Computed values

| compound | system | theory | remark | energy gained by binding 2 separate interstitial F atoms from 5.1 Å into a-InGaZnO4 (positive if bound), EF at the bottom of the a-InGaZnO4 conduction band [eV] |
|---|---|---|---|---|
| V_O–2F complex near the interface of a-SiO2 on a-InGaZnO4 | 3.1 Å into the amorphous InGaZnO4 from interface 2 | DFT-r2SCAN | one site in one model; not checked against measurements | 2.85 |